With r²SCAN+rVV10 with HSE06 band edges, we obtain for RbTbSe2(10-14) on top of LaScO3(111) (remark: 4f levels left out) a band offset VBM(film) − VBM(substrate) of 2.30 eV and a band offset CBM(film) − CBM(substrate) of -1.00 eV. With r²SCAN+rVV10 with HSE06 band edges, we obtain for CaSnF6(01-12) on top of ferroelectric orthorhombic ZrO2(210) a band offset VBM(film) − VBM(substrate) of -3.36 eV and a band offset CBM(film) − CBM(substrate) of -0.892 eV.